Relaxed structures from a DFT study of the As vacancy at the Ga core of the Frank partial of vacancy type in GaAs (F-43m)

They can include metastable forms and reference structures, such as a clean host or a free molecule. Learned potentials proposed many of the starting structures, and made any amorphous part.

The defect in the dipole's cell (As307Ga308, net moment 1 μB), relaxed in r2SCAN:
615
Lattice="21.3215 -21.2769 -1.8854 20.0624 21.2769 1.9412 0 0 16.0337" pbc="T T T"
As 23.957 -11.883 0.048
Ga 26.277 -11.054 0.025
As 26.271 -8.594 0.026
Ga 21.695 -7.751 0.044
Ga 28.505 -7.608 0.01
As 33.051 -7.428 0.035
Ga 7.864 -6.642 0.043
As 21.711 -5.303 0.046
As 28.498 -5.166 -0.009
Ga 24.004 -4.512 0.007
As 7.915 -4.172 0.031
Ga 10.279 -3.616 -0.032
Ga 3.351 -2.96 0.03
As 3.494 -0.474 0.042
As 19.098 -18.347 0.091
Ga 21.485 -17.586 0.093
As 21.573 -15.123 0.071
Ga 23.931 -14.346 0.058
Ga 16.932 -14.109 0.076
As 16.992 -11.64 0.069
Ga 19.337 -10.951 0.062
Ga 12.427 -10.403 0.077
As 19.374 -8.498 0.06
As 12.445 -7.947 0.089
Ga 14.813 -7.387 0.059
Ga 35.266 -6.25 0.053
As 14.852 -4.955 0.061
Ga 17.198 -4.323 0.067
Ga 30.498 -3.745 0.08
As 35.269 -3.728 0.051
Ga 37.631 -2.852 0.055
As 24.282 -2.097 0.056
As 17.275 -1.905 0.093
Ga 29.194 -1.695 0.139
Ga 19.599 -1.176 0.077
Ga 12.711 -0.593 0.096
As 37.7 -0.357 0.05
Ga 26.661 -1.33 0.236
Ga 14.959 2.122 0.217
As 12.604 1.739 0.872
Ga 9.465 7.575 1.785
As 7.355 6.183 1.937
As 14.088 7.664 1.923
As 9.525 10.038 1.878
As 16.303 11.028 1.949
Ga 11.674 11.355 1.912
Ga 27.452 -14.294 2.033
As 27.465 -11.789 2.038
Ga 29.672 -10.61 2.012
As 29.744 -8.136 2.028
Ga 25.111 -7.832 2.037
Ga 31.873 -6.739 2.038
As 25.036 -5.373 2.04
Ga 27.32 -4.7 2.018
As 31.869 -4.228 2.038
As 4.504 -3.838 2.032
Ga 6.893 -3.169 2.034
Ga 34.051 -2.907 2.046
Ga 23.096 -1.268 2.047
As 7.173 -0.654 2.023
As 34.035 -0.297 2.041
Ga 4.811 0.314 2.02
Ga 31.792 0.959 2.031
As 23.025 1.164 2.044
Ga 25.343 1.931 2.032
As 4.965 2.816 2.009
As 32.137 3.446 2.022
Ga 7.373 3.604 2.017
Ga 34.52 4.015 2.024
As 25.311 4.342 2.022
As 18.541 4.523 2.042
Ga 27.65 4.926 2.02
Ga 20.832 5.298 2.025
As 34.639 6.507 2.012
As 27.724 7.359 2.005
As 20.846 7.738 1.991
Ga 30.101 7.861 2.008
Ga 23.162 8.471 1.996
Ga 16.337 8.586 1.962
As 30.122 10.32 1.999
As 23.187 10.917 1.981
Ga 25.526 11.6 1.988
Ga 18.611 11.864 1.963
As 25.561 14.049 1.977
As 18.633 14.32 1.955
Ga 20.974 15.101 1.965
As 21.041 17.561 1.959
As 22.674 -18.411 2.102
Ga 17.926 -17.497 2.093
As 25.111 -15.152 2.065
As 18.05 -15.019 2.08
Ga 20.41 -14.288 2.077
As 20.461 -11.825 2.067
As 13.543 -11.337 2.07
Ga 22.795 -11.068 2.055
Ga 15.894 -10.716 2.073
As 22.803 -8.612 2.052
As 15.922 -8.264 2.074
As 8.958 -7.568 2.055
Ga 18.269 -7.618 2.066
Ga 11.307 -6.962 2.063
As 18.305 -5.181 2.07
As 11.326 -4.477 2.069
Ga 20.62 -4.445 2.059
Ga 13.736 -4.111 2.066
As 20.761 -2.014 2.061
As 13.721 -1.716 2.075
Ga 16.102 -1.073 2.08
Ga 38.944 0.45 2.051
As 16.263 1.321 2.092
Ga 18.533 2.092 2.062
Ga 13.992 5.269 2.126
As 11.567 4.751 2.536
As 12.748 1.503 3.386
As 10.845 6.891 3.66
Ga 26.66 -1.327 3.847
Ga 29.195 -1.686 3.93
Ga 12.891 8.292 3.905
As 12.881 10.728 3.922
As 15.14 14.254 3.943
As 17.496 17.597 3.948
As 19.964 20.873 3.948
Ga 26.264 -11.052 4.044
As 26.262 -8.589 4.048
As 12.447 -7.937 4.044
Ga 28.479 -7.567 4.015
As 33.056 -7.44 4.036
Ga 30.499 -3.738 3.99
As 35.269 -3.729 4.047
Ga 3.351 -2.963 4.028
As 24.284 -2.098 4.036
Ga 19.598 -1.17 4.047
As 3.499 -0.479 4
Ga 1.159 0.392 3.995
As 30.479 0.417 4.044
Ga 35.344 0.512 4.03
As 26.414 1.076 4.038
Ga 21.881 2.007 4.038
Ga 15.046 2.116 4.027
As 8.553 2.612 4.045
As 35.607 3.041 4.031
Ga 3.744 3.647 3.995
As 28.734 4.115 4.043
As 21.922 4.443 4.034
Ga 31.119 4.468 4.034
Ga 24.231 5.178 4.04
Ga 17.434 5.347 4.044
As 31.207 6.93 4.016
Ga 33.568 7.477 4.019
As 24.274 7.611 4
As 17.438 7.78 3.985
Ga 26.611 8.271 3.989
Ga 19.737 8.582 3.997
As 26.64 10.706 3.987
As 19.747 11.031 3.974
Ga 29.014 11.248 4
Ga 15.127 11.777 3.951
Ga 22.075 11.792 3.982
As 22.118 14.249 3.972
Ga 24.471 14.965 3.983
Ga 17.462 15.129 3.956
Ga 19.867 18.396 3.957
As 19.099 -18.348 4.101
Ga 21.486 -17.589 4.106
As 21.572 -15.125 4.084
Ga 23.928 -14.35 4.074
Ga 16.933 -14.112 4.082
As 23.95 -11.884 4.062
As 16.994 -11.644 4.075
Ga 19.339 -10.951 4.073
Ga 12.432 -10.393 4.059
As 19.376 -8.499 4.07
Ga 21.698 -7.752 4.065
Ga 14.812 -7.368 4.083
Ga 7.856 -6.638 4.059
Ga 35.267 -6.251 4.054
As 21.716 -5.304 4.065
As 28.481 -5.133 4.055
As 14.843 -4.93 4.092
Ga 24.01 -4.513 4.08
Ga 17.194 -4.32 4.074
As 7.9 -4.165 4.063
Ga 37.63 -2.85 4.062
As 17.275 -1.902 4.062
Ga 12.715 -0.785 4.133
As 37.698 -0.355 4.052
Ga 8.248 0.109 4.147
As 19.577 1.261 4.088
As 15.17 4.51 4.086
Ga 10.269 -3.641 4.176
Ga 11.027 3.095 4.251
As 10.357 -1.222 4.815
Ga 28.611 1.82 4.781
Ga 9.551 7.333 5.782
As 9.589 9.889 5.826
Ga 29.701 -10.654 5.944
As 7.343 6.146 5.898
As 13.99 7.532 5.937
Ga 11.673 11.333 5.922
Ga 27.487 -14.315 6.045
As 27.481 -11.806 6.034
As 29.753 -8.164 5.991
Ga 31.858 -6.73 6.019
As 31.833 -4.198 6.007
As 4.467 -3.853 6.042
Ga 34.052 -2.931 6.045
As 20.716 -2.026 6.049
Ga 23.048 -1.267 6.021
As 34.114 -0.332 6.045
Ga 4.664 0.334 6.03
Ga 31.899 0.842 6.022
As 22.956 1.157 6.044
Ga 25.241 1.874 6.026
As 4.948 2.818 5.999
As 32.14 3.391 6.025
Ga 7.372 3.596 6.016
Ga 34.51 4.011 6.033
As 25.35 4.313 6.02
Ga 27.673 5.051 6.027
Ga 20.814 5.285 6.037
As 34.639 6.502 6.025
As 27.709 7.45 6.013
As 20.858 7.729 5.997
Ga 30.104 7.877 6.014
Ga 16.25 8.517 5.98
Ga 23.171 8.474 6.001
As 30.129 10.332 6.007
As 23.187 10.917 5.989
As 16.279 10.981 5.961
Ga 25.531 11.582 5.997
Ga 18.59 11.841 5.974
As 25.56 14.036 5.99
As 18.623 14.304 5.963
Ga 20.967 15.091 5.972
As 21.04 17.555 5.962
As 22.685 -18.41 6.114
Ga 17.926 -17.494 6.101
As 25.13 -15.153 6.074
As 18.051 -15.014 6.089
Ga 20.41 -14.282 6.085
As 20.468 -11.817 6.077
As 13.531 -11.318 6.077
Ga 22.801 -11.049 6.067
Ga 15.891 -10.731 6.079
As 22.83 -8.591 6.067
As 15.92 -8.285 6.076
Ga 25.136 -7.77 6.06
As 8.971 -7.576 6.061
Ga 18.263 -7.626 6.075
Ga 11.356 -7.092 6.076
As 25.146 -5.321 6.067
As 18.291 -5.19 6.076
As 11.412 -4.663 6.083
Ga 20.603 -4.456 6.066
Ga 27.387 -4.36 6.097
Ga 13.748 -4.009 6.099
Ga 6.835 -3.17 6.064
As 13.867 -1.565 6.138
Ga 16.219 -1.03 6.08
As 6.924 -0.639 6.084
Ga 38.952 0.449 6.057
As 16.064 1.373 6.132
Ga 18.399 2.107 6.074
As 18.511 4.534 6.068
Ga 13.897 5.081 6.073
As 27.776 -1.951 6.195
As 12.109 3.435 6.384
As 10.39 -1.185 7.342
Ga 28.615 1.814 7.262
As 10.701 6.868 7.837
Ga 12.824 8.211 7.932
As 12.866 10.676 7.928
As 15.133 14.248 7.948
Ga 26.279 -11.049 8.045
Ga 28.528 -7.623 8.029
As 33.049 -7.427 8.026
As 28.527 -5.222 8.049
As 7.916 -4.172 8.048
Ga 10.28 -3.616 7.984
Ga 3.349 -2.96 8.047
Ga 8.336 0.204 7.962
Ga 1.155 0.394 8.034
As 30.533 0.476 8.044
As 26.401 1.151 8.042
As 19.576 1.255 8.049
As 8.584 2.821 8.044
As 35.608 3.042 8.038
Ga 3.763 3.647 8.004
As 28.732 4.109 8.016
As 21.927 4.442 8.036
Ga 31.119 4.468 8.015
Ga 24.233 5.177 8.005
As 31.206 6.93 8.017
Ga 33.564 7.49 8.023
As 24.271 7.61 8.009
As 17.446 7.779 7.981
Ga 26.61 8.267 8.033
Ga 19.743 8.578 7.991
As 26.637 10.701 8.012
As 19.746 11.027 7.981
Ga 29.009 11.244 8.01
Ga 15.107 11.763 7.955
Ga 22.073 11.785 7.991
As 22.108 14.241 7.981
Ga 24.457 14.954 7.988
Ga 17.458 15.126 7.962
As 17.5 17.598 7.953
Ga 19.874 18.399 7.964
As 19.988 20.876 7.955
As 19.097 -18.346 8.108
Ga 21.484 -17.585 8.11
As 21.574 -15.122 8.088
Ga 23.931 -14.344 8.076
Ga 16.937 -14.106 8.093
As 23.961 -11.881 8.066
As 16.993 -11.64 8.087
Ga 19.337 -10.952 8.081
Ga 12.425 -10.405 8.094
As 26.284 -8.593 8.051
As 19.371 -8.502 8.079
As 12.443 -7.949 8.106
Ga 21.691 -7.757 8.071
Ga 14.81 -7.389 8.075
Ga 7.864 -6.643 8.06
Ga 35.265 -6.25 8.062
As 21.702 -5.314 8.071
As 14.847 -4.956 8.077
Ga 24.001 -4.546 8.066
Ga 17.192 -4.325 8.082
Ga 30.569 -3.875 8.071
As 35.269 -3.728 8.055
Ga 37.632 -2.852 8.066
As 24.094 -2.115 8.067
As 17.266 -1.907 8.096
Ga 29.513 -1.705 8.061
Ga 19.586 -1.175 8.066
Ga 26.344 -1.227 8.069
Ga 12.716 -0.593 8.112
As 3.493 -0.474 8.059
As 37.703 -0.357 8.063
Ga 35.352 0.512 8.058
Ga 21.874 2.008 8.051
As 15.111 4.527 8.118
Ga 17.391 5.347 8.079
Ga 14.962 2.12 8.233
Ga 10.727 4.358 8.158
As 12.606 1.739 8.888
Ga 9.464 7.576 9.792
As 14.085 7.668 9.94
As 9.522 10.039 9.88
Ga 11.671 11.353 9.916
Ga 27.453 -14.297 10.049
Ga 29.68 -10.634 10.029
As 29.758 -8.176 10.045
Ga 27.408 -4.388 10.04
As 4.503 -3.838 10.049
As 27.735 -1.96 10.048
As 7.173 -0.654 10.039
Ga 4.81 0.314 10.037
Ga 31.869 0.988 10.048
Ga 25.299 1.96 10.05
As 4.965 2.816 10.026
As 32.15 3.469 10.039
Ga 7.372 3.604 10.033
Ga 34.532 4.026 10.041
As 25.3 4.363 10.04
Ga 27.648 4.92 10.037
Ga 20.833 5.294 10.043
As 7.355 6.183 9.952
As 34.644 6.513 10.029
As 27.723 7.355 10.022
As 20.847 7.735 10.009
Ga 30.101 7.856 10.025
Ga 23.163 8.467 10.013
Ga 16.336 8.586 9.978
As 30.121 10.316 10.016
As 23.187 10.913 9.999
As 16.3 11.029 9.966
Ga 25.526 11.6 10.005
Ga 18.609 11.864 9.981
As 25.561 14.048 9.994
As 18.63 14.32 9.972
Ga 20.972 15.1 9.983
As 21.039 17.561 9.975
As 22.673 -18.411 10.119
Ga 17.928 -17.495 10.112
As 25.111 -15.153 10.082
As 18.054 -15.016 10.097
Ga 20.414 -14.283 10.094
As 20.471 -11.819 10.084
As 27.467 -11.796 10.055
As 13.54 -11.34 10.088
Ga 22.806 -11.051 10.072
Ga 15.891 -10.719 10.09
As 22.833 -8.593 10.069
As 15.916 -8.268 10.091
Ga 25.142 -7.774 10.055
As 8.958 -7.569 10.071
Ga 18.261 -7.623 10.083
Ga 11.307 -6.962 10.08
Ga 31.885 -6.798 10.055
As 25.151 -5.325 10.057
As 18.29 -5.187 10.087
As 11.326 -4.477 10.086
Ga 20.603 -4.456 10.076
As 31.913 -4.28 10.055
Ga 13.735 -4.111 10.084
Ga 6.893 -3.169 10.05
Ga 34.07 -2.923 10.063
As 20.681 -2.02 10.078
As 13.727 -1.715 10.093
Ga 22.978 -1.248 10.064
Ga 16.11 -1.074 10.098
As 34.065 -0.305 10.058
Ga 38.943 0.451 10.068
As 22.993 1.177 10.061
As 16.264 1.319 10.11
Ga 18.534 2.089 10.079
As 18.543 4.52 10.06
Ga 13.992 5.271 10.144
As 11.565 4.756 10.552
As 12.749 1.504 11.403
As 10.84 6.898 11.674
Ga 12.886 8.298 11.92
As 12.872 10.737 11.937
Ga 28.505 -7.593 12.036
As 28.514 -5.201 12.037
Ga 30.568 -3.872 12.034
Ga 3.35 -2.963 12.044
Ga 29.511 -1.705 12.043
Ga 26.347 -1.233 12.035
As 3.498 -0.479 12.017
Ga 1.157 0.392 12.013
Ga 15.047 2.116 12.046
Ga 3.743 3.646 12.012
As 31.205 6.927 12.036
Ga 33.567 7.475 12.037
As 24.273 7.611 12.023
As 17.437 7.779 12.002
Ga 26.611 8.27 12.005
Ga 19.736 8.581 12.014
As 26.64 10.705 12.003
As 19.746 11.03 11.991
Ga 29.014 11.247 12.017
Ga 15.122 11.779 11.967
Ga 22.074 11.79 11.999
As 22.117 14.248 11.989
As 15.133 14.256 11.959
Ga 24.471 14.965 11.999
Ga 17.457 15.129 11.972
As 17.491 17.598 11.965
Ga 19.863 18.395 11.974
As 19.962 20.873 11.965
As 19.099 -18.347 12.119
Ga 21.486 -17.589 12.123
As 21.573 -15.125 12.101
Ga 23.928 -14.349 12.09
Ga 16.932 -14.114 12.099
As 23.953 -11.884 12.078
As 16.992 -11.647 12.091
Ga 19.337 -10.955 12.088
Ga 26.267 -11.049 12.059
Ga 12.431 -10.394 12.076
As 26.276 -8.591 12.058
As 19.372 -8.504 12.085
As 12.445 -7.938 12.061
Ga 21.693 -7.76 12.072
Ga 14.809 -7.369 12.101
As 33.055 -7.442 12.078
Ga 7.857 -6.638 12.075
Ga 35.266 -6.253 12.077
As 21.705 -5.316 12.075
As 14.838 -4.931 12.111
Ga 24.004 -4.548 12.055
Ga 17.189 -4.322 12.094
As 7.901 -4.164 12.079
As 35.269 -3.729 12.076
Ga 37.631 -2.851 12.084
As 24.095 -2.117 12.058
As 17.267 -1.903 12.093
Ga 19.587 -1.169 12.092
As 37.702 -0.356 12.073
As 30.534 0.475 12.053
Ga 35.35 0.514 12.057
As 26.401 1.145 12.055
As 19.571 1.261 12.113
Ga 21.871 2.01 12.071
As 8.553 2.613 12.061
As 35.608 3.044 12.05
As 28.733 4.101 12.058
As 21.92 4.445 12.058
As 15.17 4.511 12.103
Ga 31.118 4.466 12.06
Ga 24.229 5.177 12.071
Ga 17.435 5.345 12.062
Ga 10.27 -3.64 12.193
Ga 12.72 -0.783 12.152
Ga 8.25 0.109 12.164
Ga 11.027 3.098 12.266
As 10.36 -1.221 12.831
Ga 28.615 1.811 12.831
Ga 9.552 7.331 13.806
As 27.777 -1.951 13.915
As 7.344 6.144 13.916
As 9.589 9.885 13.855
Ga 11.672 11.329 13.95
Ga 29.704 -10.658 13.981
As 29.757 -8.169 14.028
Ga 27.388 -4.36 14.005
Ga 4.664 0.334 14.046
As 4.949 2.817 14.015
Ga 7.373 3.596 14.034
Ga 27.673 5.049 14.041
As 34.638 6.501 14.044
As 27.708 7.448 14.028
As 13.986 7.537 13.952
As 20.858 7.729 14.016
Ga 30.103 7.876 14.034
Ga 16.247 8.519 13.995
Ga 23.171 8.474 14.022
As 30.128 10.331 14.024
As 23.187 10.917 14.007
As 16.275 10.983 13.976
Ga 25.531 11.582 14.013
Ga 18.588 11.841 13.99
As 25.56 14.036 14.006
As 18.62 14.305 13.979
Ga 20.965 15.092 13.988
As 21.038 17.555 13.978
As 22.686 -18.41 14.131
Ga 17.924 -17.495 14.12
As 25.13 -15.153 14.091
As 18.05 -15.015 14.106
Ga 20.409 -14.282 14.102
Ga 27.488 -14.317 14.063
As 20.467 -11.818 14.093
As 27.482 -11.808 14.051
As 13.531 -11.318 14.094
Ga 22.801 -11.05 14.081
Ga 15.89 -10.731 14.095
As 22.83 -8.591 14.076
As 15.92 -8.285 14.092
Ga 25.135 -7.77 14.057
As 8.971 -7.575 14.078
Ga 18.263 -7.626 14.089
Ga 11.356 -7.091 14.094
Ga 31.861 -6.732 14.07
As 25.146 -5.322 14.055
As 18.291 -5.191 14.093
As 11.412 -4.663 14.1
Ga 20.603 -4.456 14.079
As 31.834 -4.201 14.097
Ga 13.748 -4.008 14.118
As 4.467 -3.852 14.058
Ga 6.835 -3.17 14.08
Ga 34.052 -2.932 14.079
As 20.717 -2.026 14.102
Ga 23.05 -1.267 14.105
Ga 16.219 -1.03 14.112
As 6.925 -0.639 14.1
As 34.114 -0.333 14.071
Ga 38.952 0.449 14.078
Ga 31.897 0.84 14.077
As 22.956 1.157 14.074
Ga 25.242 1.87 14.073
Ga 18.399 2.107 14.102
As 32.139 3.389 14.055
Ga 34.509 4.009 14.054
As 25.351 4.31 14.055
As 18.511 4.534 14.088
Ga 13.895 5.085 14.088
Ga 20.814 5.285 14.063
As 13.867 -1.564 14.162
As 16.064 1.373 14.153
As 12.107 3.439 14.4
Ga 28.611 1.82 15.312
As 10.388 -1.186 15.359
As 10.701 6.867 15.861
Ga 8.335 0.204 15.979
Ga 3.764 3.647 16.021
As 28.732 4.119 16.031
Ga 31.119 4.469 16.04
Ga 24.237 5.176 16.034
As 31.206 6.931 16.036
Ga 33.563 7.491 16.041
As 24.272 7.61 16.03
As 17.445 7.781 15.997
Ga 12.824 8.211 15.953
Ga 26.61 8.267 16.049
Ga 19.741 8.58 16.008
As 12.866 10.676 15.955
As 26.637 10.702 16.028
As 19.746 11.028 15.996
Ga 29.009 11.245 16.027
Ga 15.107 11.763 15.974
Ga 22.072 11.788 16.007
As 15.133 14.248 15.97
As 22.107 14.243 15.996
Ga 24.457 14.954 16.004
Ga 17.458 15.126 15.981
As 17.499 17.598 15.974
Ga 19.874 18.399 15.982
As 19.988 20.876 15.974
Ga 1.157 0.393 16.052
As 30.475 0.414 16.054
Ga 35.345 0.51 16.085
As 26.416 1.073 16.062
As 19.583 1.255 16.074
Ga 21.885 2.004 16.084
As 8.584 2.821 16.062
As 35.607 3.039 16.057
As 21.93 4.44 16.059
As 15.11 4.528 16.133
Ga 17.389 5.35 16.096
Ga 10.727 4.357 16.177
